Simulation summary

At the hybrid DFT (HSE06) level, Ta8Cr (110) (space group #139) (film thickness 6.9 Å) shows a calculated band gap of 0.00 eV. According to PBEsol+SOC, NaCl-type TmAs (110) (film thickness 6.1 Å) has a calculated band gap of 0.00 eV. According to DFT-LDA, Cd2OS (010) (space group #8) (film thickness 3.9 Å) has a calculated band gap of 1.76 eV. According to PBEsol+DMFT, RhNiCu4 (space group #123) has a calculated band gap of 0.00 eV. At the DFT (PBEsol) level, the (110) surface of TaRu2In (space group P4/mmm) (6.7 Å film) shows a calculated band gap of 0.00 eV. At the hybrid DFT (HSE06) level, CsIBr2 (11-20) (space group #166) (film thickness 9.6 Å) shows a calculated band gap of 2.83 eV. According to hybrid DFT (HSE06), La8PtAu2 (110) (space group #12) (film thickness 15.0 Å) has a calculated band gap of 0.00 eV. At the SOGGA level, Zr5Mo (space group #123) shows a calculated band gap of 0.00 eV.